Crystal	Symmetry	Theory	Result
Mg3Ag3Sn	P63/m	r²SCAN	bare intraband plasma frequency ħω_p 5.04 eV; smallest eigenvalue of the unscreened plasma frequency tensor 4.93 eV; energy of the lowest-lying plasmon 10.45 eV; LSPR quality factor −ε′/ε″ (λ = 633 nm) 0.80; solar absorptance α_s (opaque) 25 %; luminous transmittance T_lum for a 10 nm thin film 16 %
La2Pt4Ge3P	Pm	r²SCAN	bare intraband plasma frequency ħω_p 4.47 eV; smallest eigenvalue of the unscreened plasma frequency tensor 3.29 eV; energy of the lowest-lying plasmon 15.22 eV; LSPR quality factor −ε′/ε″ (λ = 633 nm) 0.13; solar absorptance α_s (opaque) 45 %; luminous transmittance T_lum for a 10 nm thin film 38 %
NpAl3	Pm-3m	r²SCAN	bare intraband plasma frequency ħω_p 3.66 eV; energy of the lowest-lying plasmon 15.55 eV; solar absorptance α_s (opaque) 42 %; luminous transmittance T_lum for a 10 nm thin film 18 %; mean ε2 over 800–2500 nm (interband only, no Drude term) 35
Sr2Pt7GaP3	I-4m2	r²SCAN	bare intraband plasma frequency ħω_p 2.33 eV; smallest eigenvalue of the unscreened plasma frequency tensor 0.61 eV; energy of the lowest-lying plasmon 14.69 eV; LSPR quality factor −ε′/ε″ (λ = 633 nm) 0.13; solar absorptance α_s (opaque) 45 %; luminous transmittance T_lum for a 10 nm thin film 28 %
SrNiGeSi2	I4mm	r²SCAN	bare intraband plasma frequency ħω_p 4.62 eV; smallest eigenvalue of the unscreened plasma frequency tensor 3.55 eV; energy of the lowest-lying plasmon 15.46 eV; solar absorptance α_s (opaque) 42 %; luminous transmittance T_lum for a 10 nm thin film 23 %; hyperbolic window width 0.00 eV
CaTaAs2	R-3m	r²SCAN	bare intraband plasma frequency ħω_p 3.49 eV; smallest eigenvalue of the unscreened plasma frequency tensor 1.63 eV; energy of the lowest-lying plasmon 17.63 eV; solar absorptance α_s (opaque) 55 %; luminous transmittance T_lum for a 10 nm thin film 51 %; hyperbolic window width 0.00 eV
Zr3Ni4Ge2Si2	Immm	r²SCAN	bare intraband plasma frequency ħω_p 1.74 eV; smallest eigenvalue of the unscreened plasma frequency tensor 0.97 eV; energy of the lowest-lying plasmon 18.84 eV; solar absorptance α_s (opaque) 48 %; luminous transmittance T_lum for a 10 nm thin film 22 %; hyperbolic window width 0.00 eV
CaMg4Rh2	P42/mnm	r²SCAN	bare intraband plasma frequency ħω_p 4.66 eV; smallest eigenvalue of the unscreened plasma frequency tensor 4.53 eV; energy of the lowest-lying plasmon 9.97 eV; LSPR quality factor −ε′/ε″ (λ = 633 nm) 0.60; solar absorptance α_s (opaque) 34 %; luminous transmittance T_lum for a 10 nm thin film 29 %